formula	space group	case	method	remark	mean outward relaxation of the nearest neighbours around the defect [Å]	maximum host-atom displacement Δr_max [Å]
hexagonal ordered Ge0.75Si0.25C	P-6m2	neutral Ge vacancy (V_Ge) (site 2 of 2), 32 atoms/cell	r²SCAN+D3(BJ)	-	0.046	0.800
CrRu5Si4	P4/mmm	neutral Ru vacancy (site 3 of 3), 40-atom cell	r2SCAN	not the ground state	-0.020	0.065